Computed values

crystal	symmetry	theory	E_f [eV atom⁻¹]	measured
CuAl2PS2	I-4m2, #119	r²SCAN	-0.88	-
Mg4Ag11Be	Amm2	r²SCAN	-0.07	-
La6Pd16In7	Fm-3m, #225	r²SCAN	-0.77	-
SrCa4O4(O2)	I4/mmm	r²SCAN	-2.88	-
low quartz (SiO2)	-	PBEsol	-2.85	formation enthalpy = -910.94 kJ/mol, or -3.1471 eV/atom (alpha quartz)
RbGa3O5	Pbcm	r²SCAN	-2.05	-
Cs5Th4Ir12Si8B4	Cmmm, #65	r2SCAN+rVV10	-0.75	-
Nb2CI2	P-3m1, #164	r2SCAN+D4	-0.56	-
Sr5La2Pd17	P3m1	r²SCAN	-0.68	-
LiH2AsO4	C2, #5	r2SCAN+D4	-1.46	-
ZnAl31As31Po	R3m, #160	PBEsol	-0.41	-
Ca2SeS	R-3m, #166	r2SCAN+rVV10	-2.40	-
PbZn2(PO4)2	P2_1/c, #14	r²SCAN	-2.13	-
Pd5CuSn2	Pbam, #55	PBEsol	-0.48	-
NaTh2S3	P-3m1, #164	r²SCAN	-1.95	-
BaZr5TlN	Pmmn, #59	PBEsol	-0.56	-
Mg2SnS4	P4_122, #91	r2SCAN+rVV10	-1.18	-
AlP	R-3, #148	r²SCAN	-0.56	AlP (F-43m): formation enthalpy = -166.5 kJ/mol, or -0.8628 eV/atom (single crystal, 298 K)
Pd2Ge	Pnma, #62	r2SCAN+rVV10	-0.53	-
Si39BC39As	Cm, #8	r²SCAN	-0.26	-
Ta2Ga5Al	P21	r²SCAN	-0.25	-
Ac3Te2Se2	I213	r2SCAN+rVV10	-2.06	-
Ti4SiB7	Pmmm	PBEsol	-1.04	-
Sc5Hf6N12	C2/m, #12	r²SCAN	-2.02	-